CCSD(T)//ωB97X-D3(BJ) predicts that dissociative electron attachment to gas-phase CF3CHFCF3 yielding CF3CHCF3⁻ + F (parent molecule: 1,1,1,2,3,3,3-heptafluoropropane) (remark: not checked against measurements) has a thermodynamic threshold energy at 0 K of 2.08 eV. LAK on r²SCAN geometries gives an O atom (bonded to 3 In and 1 Zn; 2.60 Å from the defect) at interstitial H (charge +1; as a hydroxyl; nearest metals Ga at 2.5 Å, Zn at 2.6 Å, In at 3.0 Å, Zn at 3.0 Å and Zn at 3.1 Å) in amorphous In-Ga-Zn-O (In:Ga:Zn = 1:3:6) (remark: such values missed their lab check; a learned potential made the glass) a ¹⁷O quadrupolar coupling constant C_Q of 3.39 MHz. PBEsol ΔSCF on r²SCAN+rVV10 geometries gives a surface In atom (bonded to 5 O; 1.5 Å below the adsorbate-free surface's top heavy atom) beside the adsorbed product of the step O-H* + MgCp2 → O-Mg(C5H5)* + CpH on hydroxylated bixbyite In2O3(111), with 3.4 bridging OH per nm² (coverage 0.56 per nm²) (remark: its lab check passed, but had no case like this; the product may have lower forms) an In 3d5/2 core-level shift with respect to the substrate line of 0.48 eV. HSE06 on r²SCAN geometries gives an O atom (bonded to 1 In and 3 Ga at 1.92 to 2.20 Å) in amorphous In-Ga-Zn oxide (In:Ga:Zn = 1:4:1) (defect-free, quenched sample 7) (remark: such values missed their lab check; a learned potential made the glass) a ¹⁷O quadrupolar coupling constant C_Q of 2.66 MHz. r²SCAN+rVV10 gives the band of the symmetric Ru-Si stretch of Si bonded to three Ru (one mode per cell) at the reacting site after the step SiH2Cl* → SiH2* + Cl* (earlier: SiH2Cl2 dissociates at its bond to Cl) on pristine Ru(0001) (1.0 nm² cell) (remark: two H had left the Si atom beforehand, which the equation doesn't show; the product may have lower forms) an average length of the stretching bonds of 2.350 Å and an interatomic force constant along the bond axis, from the Cartesian Hessian of 6.7 eV/Å². transition-state theory on rev-vdW-DF2 with r²SCAN+rVV10's prefactor gives Na/TiN(111) (single adatom, 1 ML NH adsorbed at next-layer N sites) (remark: the same calculation in r2SCAN+rVV10 missed its lab check on barriers; an idealized termination) a single-path hopping rate in the most favorable direction at 25 °C of 1.5e+08 s⁻¹, a single-path hopping rate in the most favorable direction at 100 °C of 1.2e+09 s⁻¹, a single-path hopping rate in the most favorable direction at 250 °C of 1.4e+10 s⁻¹ and a single-path hopping rate in the most favorable direction at 400 °C of 5.3e+10 s⁻¹. r²SCAN+rVV10 on r²SCAN geometries gives an extra Co atom in amorphous As2Se3 (charge 0, mean over cells) (remark: not checked against measurements; a learned potential made the glass; the guest binds to a flaw of the glass in some cells; a lower path may be missing) a barrier to diffuse 10 Å from its lowest-energy site of 1.40 eV. r²SCAN gives Ru on the Mo site at the (114)[1-10] symmetric tilt grain boundary in C11b MoSi2 (substituting on the most compressed Mo site, one solute atom per 0.81 nm²) (remark: not checked against measurements) an E_seg vs. substitutional solute in bulk MoSi2 (E_seg < 0: segregation favored) of -0.18 eV. r²SCAN+rVV10 predicts that the band of the rock of CH3 bonded to Ga (mixed with the rock of CH3 bonded to Al; 2 modes per cell) at the reacting site before the step AlMe2* → AlMe* + Me* (earlier: AlMe3 monomer dissociates at its bond to Me) on bare amorphous-InGaZnO4 surface (1.2 nm² cell) (remark: such values missed their lab check in r2SCAN+rVV10; one small patch, and a learned potential made the glass) has a lowest harmonic normal-mode frequency within the band of 744 cm-1 and a harmonic wave number of the uppermost mode in the band of 757 cm-1. r²SCAN predicts that an O atom (bonded to 1 In and 2 Zn; 3.20 Å from the defect) at an O vacancy holding one H (charge -1; as H on metal; the missing O was bonded to 1 Ga and 3 Zn; nearest metals Ga at 1.8 Å, Zn at 1.9 Å, Zn at 2.5 Å, Zn at 2.9 Å and Zn at 3.3 Å) in amorphous In-Ga-Zn-O (In:Ga:Zn = 2:1:3) (remark: not checked against measurements; a learned potential made the glass; it may ionize in a larger cell; metals trap two of the electrons, and in HSE06 such forms are almost never as stable as charge +1; without the cell's charged background, about 0.2 eV higher per unit of positive charge; with the core hole its sign may differ) has an initial-state ΔBE(O 1s) vs. the O mean in the defect-free film of -0.24 eV and a defect-induced initial-state shift in the O 1s binding energy of the same atom of -0.05 eV. rev-vdW-DF2 predicts that IrF6 on the Al/Ir-terminated (110) surface of IrAl at an initial CH3CH(CH2)CH3 coverage of 2.9 nm⁻² (1.02 nm² cell) has a shortest bond from adsorbate Ir to surface Ir of 2.85 Å, a shortest F–Al bond length between adsorbate and surface of 1.77 Å and a maximum Ir-F bond length within the adsorbate of 2.29 Å. DD-r²SCAN predicts that the C interstitial in monoclinic zirconia (net spin 1 μB at charge -3 and 0 μB at charge -4, in a metastable form at charge -3) (remark: one charge is never the lowest (negative U); the same atoms are lower as another defect; such values missed their lab check) has a reorganization energy in charge state -3, from the optimized geometry of charge state -4 of 1.31 eV, an electron–phonon coupling strength (Huang–Rhys factor) in charge state -3, from the geometry of charge state -4 of 53, an effective phonon energy at charge -3, -3/-4 configuration coordinate of 21 meV, a reorganization energy in charge state -4, from the optimized geometry of charge state -3 of 1.36 eV, an electron–phonon coupling strength (Huang–Rhys factor) in charge state -4, from the geometry of charge state -3 of 50 and an effective phonon energy at charge -4, -3/-4 configuration coordinate of 23 meV. transition-state theory with Eckart tunneling on PBE0-D3(BJ)//ωB97X-D3(BJ) gives the gas-phase reaction WOCl4 + CH3SH → WO(CH3S)Cl3 + HCl (remark: the same calculation in ωB97M-V missed its lab check on rates) a log10 of the bimolecular rate constant in cm³/(molecule·s) at 100 °C (high-pressure limit) of -15.5, a log10 of the bimolecular rate constant in cm³/(molecule·s) at 200 °C (high-pressure limit) of -15.2, a log10 of the bimolecular rate constant in cm³/(molecule·s) at 300 °C (high-pressure limit) of -15.0 and a log10 of the bimolecular rate constant in cm³/(molecule·s) at 400 °C (high-pressure limit) of -14.9. r²SCAN on r²SCAN+rVV10 geometries gives an O atom (bonded to O and Ga of the surface; accepting an H bond from O) of reacted atomic O (turned into HO2 (with OH from the slab, on Ga)) on (010)-oriented β-Ga2O3 with a hydroxylated surface (terminal OH: 5.8 × 10¹⁴ cm⁻², bridging OH: 5.8 × 10¹⁴ cm⁻²) (coverage 0.73 per nm²) (remark: other products may be lower) a ground-state QTAIM charge of O of -0.63 e. r²SCAN gives one carbon atom introduced into the amorphous Ta4N structure (mean over cells, without zero-point energy) (remark: not checked against measurements; a cell of the glass isn't fully settled; the settled glass's own saddles weren't calculated, which makes the barrier unsure; for H in metallic glasses such barriers are mostly above the measured ones; a learned potential made the glass) a Q_perm per atom, from diamond of 0.81 eV. r²SCAN gives Pt at the coincidence interface of Cu(111) with N-terminated WC-type TaN(0001) (substituting for Cu 0.8 Å from the interface plane, one solute atom per 0.66 nm², matched at 4:3 surface cells, rotated by 30°, TaN strained by -0.6% and -0.6%) (remark: not checked against measurements; an idealized interface, with no sites tried inside the TaN) an energy of the segregated solute minus that of the solute on a substitutional site in bulk Cu of 0.96 eV. G0W0@ωB97X-D3(BJ)//ωB97X-D3(BJ) predicts that gaseous AlCl(NMe2)2 (name: chlorobis(dimethylamido)aluminium) (remark: not checked against measurements) has a binding energy of the occupied level numbered 2 from the HOMO, degenerate sets counted once of 9.1 eV, a binding energy of the occupied level numbered 3 from the HOMO, degenerate sets counted once of 11.6 eV, a binding energy of the occupied level numbered 4 from the HOMO, degenerate sets counted once of 11.9 eV, a binding energy of the occupied level numbered 5 from the HOMO, degenerate sets counted once of 12.0 eV, a binding energy of the occupied level numbered 6 from the HOMO, degenerate sets counted once of 12.4 eV and a binding energy of the occupied level numbered 7 from the HOMO, degenerate sets counted once of 13.2 eV. rev-vdW-DF2 gives HfF4* + SiCl3* → HfF3* + SiCl3F* over Si-terminated HfSi(210), with the axes ordered b < c < a (remark: this method missed its lab check; further bonds break past the saddle; the top lies below the separated reactants or products) an ETS − EIS, with the reactants adsorbed separately as the initial state of 1.48 eV. LC-ωPBE-D3(BJ)/SMD//B3LYP-D4 with no outer waters and a literature proton hydration energy predicts that the aqueous equilibrium [Ni(C10H12N2O8)(H2O)]²⁻ ⇌ [Ni(C10H12N2O8)(OH)]³⁻ + H⁺ (ligand, in any protonation state: ethylenediaminetetraacetate) (remark: the same calculation in ωB97M-V/SMD missed its lab check; the method's mean absolute error on like measurements is 4.1 log units; a species may have a lower form) has a pKa (25 °C) of 20.2. ωB97M-V//ωB97X-D3(BJ) predicts that gaseous Y(NEtMe)2(OH) (name: bis(ethylmethylamido)(hydroxo)yttrium) has a positive-ion energy change on relaxing from the neutral's geometry (ion undergoes rearrangement) of -0.71 eV and an energy change of the anion on relaxation from the neutral geometry of -0.20 eV. HSE gives Mg on In's site next to a vacancy of P in zinc-blende InP (F-43m) (charge +1, spin 1/2, about C3v symmetry, nucleus: P with 4 In at 2.55 to 2.56 Å, 6.31 Å from the atom with the most spin, mean of 6 alike) (remark: this charge is never the stable one; the isotropic part lacks core polarization) a ³¹P A-tensor principal component of least magnitude of 12.3 MHz, an intermediate-magnitude principal value of the ³¹P hyperfine tensor of 12.7 MHz and a largest-magnitude eigenvalue of A(³¹P) of 16.1 MHz. DD-RSH-CAM gives the Al interstitial in alpha-germanium telluride (R3m, #160) (remark: a charge may not be stable; a lower state may be missing; this method missed its lab check) a q_max (stable charge states) of 3 e. r²SCAN on HSE06 geometries gives Ga on Al's site next to interstitial Cu in alpha-Al2O3 (R-3c) (charge 0, spin 1/2, about C3 symmetry, nucleus: O with 3 Al at 1.84 to 2.04 Å and 1 Ga at 1.92 Å, 1.92 Å from the atom with the most spin, mean of 3 alike) (remark: this charge is never the stable one; in a test radical the isotropic part was over 25% off the all-electron value) a ¹⁷O Fermi contact term of -40.9 MHz and an axial component of the ¹⁷O hyperfine tensor, (A∥ − A_iso)/2 of -5.65 MHz. r²SCAN predicts that Fe on Al's site in Ti2AlC (P63/mmc) has a Fe Bader charge of -0.92 e, a Fe site moment, m(Fe) of 3.05 μB, a relaxation volume of -1.6 Å3, a shortest Fe-Ti interatomic distance of 2.82 Å and a shortest Fe-Al interatomic distance of 2.85 Å. ωB97M-V//ωB97X-D3(BJ) gives the gas-phase ligand exchange Ti(N(CH3)2)3Cp + Zn(C2H5)2 → Ti(N(CH3)2)2(C2H5)Cp + Zn(N(CH3)2)(C2H5) (remark: not checked against measurements) a reaction enthalpy ΔHr (298 K) of 52.2 kJ mol⁻¹, a ΔG of reaction at 100 °C and 1 bar of 50.3 kJ mol⁻¹, a ΔG of reaction at 200 °C and 1 bar of 49.6 kJ mol⁻¹, a ΔG of reaction at 300 °C and 1 bar of 49.0 kJ mol⁻¹ and a ΔG of reaction at 400 °C and 1 bar of 48.4 kJ mol⁻¹. TASK on r²SCAN geometries gives C-doped AlP (F-43m, 3.8×10²⁰ cm⁻³, 1.56% of P sites substituted) (periodic array of neutral dopants, at the undoped r2SCAN lattice, no spin-orbit coupling) (remark: the same calculation in HSE06 missed its lab check) a calculated doping-induced change in the separation of the host-like conduction and valence band edges of -0.012 eV. binary-encounter-Bethe (BEB) theory on G0W0 levels//ωB97X-D3(BJ) predicts that gaseous BMeI2 (name: diiodo(methyl)borane) (remark: not checked against measurements) has a total electron-impact ionization cross section at 70 eV of 15.9 Å², a total electron-impact ionization cross section at 100 eV of 14.6 Å², a total electron-impact ionization cross section at 200 eV of 10.7 Å², a total electron-impact ionization cross section at 500 eV of 5.95 Å² and a total electron-impact ionization cross section at 1000 eV of 3.52 Å². r²SCAN ΔSCF on r²SCAN+rVV10 geometries predicts that a B atom (in B2H5; bonded to 3 H and B, and to 3 Mo of the surface) of the adsorbed product of the step B2H6 → H* + B2H5* (B2H6 dissociates at its B-H bond) on bare Mo(110) surface (coverage 0.89 per nm²) (remark: not checked against measurements; the product may have lower forms) has a B 1s binding energy shift with respect to B bound to 4 H and another B in gaseous B2H6 (adsorbate-free surface's work function added) of -2.70 eV, an initial-state part of the B 1s XPS chemical shift relative to boron with 4 H and one B as bonded neighbors in B2H6 vapor (work function of the surface before adsorption added) of 1.22 eV and a B 1s binding-energy shift due to final-state screening (relative to B with bonds to 4 H and B in B2H6 vapour, after adding the adsorbate-free surface's work function) of -3.92 eV. r²SCAN+rVV10 + harmonic transition-state theory on rescaled r²SCAN geometries and vibrations gives P interstitial migration in cobalt monosilicide (CoSi) (P2_13, #198) (at rest P takes a site of Si and pushes that atom out, under 1 bar of P2, as if the solution stayed dilute and no compound formed) (remark: not checked against measurements; one hop wasn't confirmed by a DFT saddle, so a barrier may be higher; reaching this path from the most stable site may cost more) a log₁₀[Φ/(atoms m⁻¹ s⁻¹)] at 100 °C of -59.9, a log₁₀[Φ/(atoms m⁻¹ s⁻¹)] at 400 °C of -25.5 and a log₁₀[Φ/(atoms m⁻¹ s⁻¹)] at 800 °C of -9.5. HSE gives La on Mo's site in free-standing monolayer 2H-MoTe2 (remark: may be a broken-symmetry spin state; such sites, shapes and spins missed their lab check) a total spin moment, charge state -2 of 1 μB. RPBE//r²SCAN+rVV10 predicts that the reaction O-Fe(acac)2* + H2O → O-Fe(OH)(acac)* + Hacac (co-reactant's ligand exchange; following O-H* + Fe(acac)3 → O-Fe(acac)2* + Hacac; the grafted Fe is bonded to one O of the surface) on hydroxylated α-cristobalite SiO2(101) with 4.9 single silanols per nm² (1.63 nm² cell) (remark: not checked against measurements) has a binding energy before reaction (negative if bound) of -0.35 eV, a reaction energy from separated reactants to separated products of -0.02 eV, a reaction energy from separated reactants to adsorbed products, before desorption of 0.20 eV and an E_des (product) of -0.21 eV. harmonic transition-state theory on optB88-vdW//rev-vdW-DF2 gives the reaction SiCl4* → SiCl3* + Cl* on Si-terminated IrSi(011) (axes b < a < c) precovered with 2.5 CH2CHCH2 per nm² (1.57 nm² cell) (remark: the same calculation in rev-vdW-DF2 missed its lab check on clean surfaces' barriers; the barrier may be too high, as the path starts above the reactants' lowest state; may be too fast, as any rise to the separated fragments isn't counted) a log10 kf(200 °C) in s⁻¹ of 1.0, a log10 kf(300 °C) in s⁻¹ of 3.0, a log10 kf(400 °C) in s⁻¹ of 4.4 and a log10 of the reactive uptake coefficient at 300 °C, excluding site blocking by the layer of -8.5.